Simulation summary

1. amorphous HfO2 with 6.7 OH per nm², reaction C2H5S* + H* → EtSH at a full inhibitor layer of ethanethiol (bound by EtSH + OH* → C2H5S* + H2O; 3.3 per nm²), 1.19 nm² cell: transition-state theory on r2SCAN+rVV10 (remark: this method missed its lab check on layers' densities and losses; one patch of a glass that a learned potential made; the reference surface relaxed to a lower form) Ea(forward, 250 °C) in the Arrhenius rate law 0.72 eV, log10(A/s⁻¹) for the forward reaction at 250 °C 12.6, 250 °C rate constant in the forward direction, as log10(k/s⁻¹) 5.6, lg(k_rev/s⁻¹), T = 250 °C 12.5, EA (Arrhenius) for volatile product desorption at 250 °C 1.44 eV, log10(ν_des / s⁻¹) of the gaseous product at 250 °C 17.3
2. a-SiO2 with a surface OH coverage of 4.1 per nm², reaction C4H12NOSi* + H* → C4H13NOSi at a full inhibitor layer of bis(dimethylamino)dimethylsilane (bound by SiMe2(NMe2)2 + H* → SiC4H12N* + C2H7N; 2.1 per nm²), 1.45 nm² cell: transition-state theory on rev-vdW-DF2//r2SCAN+rVV10 (remark: r2SCAN+rVV10 missed its lab check on layers' densities and losses; a lower path may exist; one patch of a glass that a learned potential made; the products lie above the transition state; the slab has a lower form) Ea(forward, 250 °C) in the Arrhenius rate law 1.48 eV, 250 °C rate constant in the forward direction, as log10(k/s⁻¹) -1.5